[PBEsol] U2TlSe6 in Immm, +3.6% biaxial strain in the (001) plane: longest U–neighbour distance in the first coordination sphere = 2.983 Å, strain perpendicular to the (001) plane = -3.494 %